Within HSE06 on r2SCAN+rVV10 geometries, AlN with dual cation substitution by Mg (16.7%) and Ti (16.7%) in the layered-hexagonal (h-BN-type) phase, layers held planar (-2% biaxial strain relative to the wurtzite phase's (0001) plane, one Al₃₂Mg₈Ti₈N₄₈ SQS cell) (remark: not checked against measurements) is found to have a top of the valence band relative to that in the wurtzite film after aligning at the anion sites of 0.81 eV and a conduction band minimum relative to that of the wurtzite film, aligned at the anions of -0.33 eV.